DFT results

At the GGA-PBEsol level, a freestanding sheet of Ti2TeSe6 shows a conduction band minimum below the vacuum level of 5.19 eV.

According to GAM, Cu2MgSiSe4 (1 0 0) in I-42m (14.2 Å thick) has a conduction band minimum below the vacuum level of 4.61 eV.

According to r²SCAN+rVV10, the (110) surface of Ni2P2O7 in C2/m (14.9 Å film) (remark: not the ground state) has a conduction band minimum below the vacuum level of 5.01 eV.

According to N12, the (010) surface of Sc2Te3 in C2/c (18.3 Å film) has a conduction band minimum below the vacuum level of 4.26 eV.

According to r²SCAN, In2PSb (0 1 0) in Cm (6.6 Å thick) has a conduction band minimum below the vacuum level of 4.43 eV.

According to rVV10, a sheet of Zr4SnSe10 in C2/m (1 layer) has a conduction band minimum below the vacuum level of 5.54 eV.

According to HISS, HgK2Cs2Sb2 (11-20) in R-3m (9.1 Å thick) has a conduction band minimum below the vacuum level of 2.12 eV.

According to DFT-LDA, half-Heusler PdZrGe (1 1 0) (4.3 Å thick) has a conduction band minimum below the vacuum level of 4.10 eV.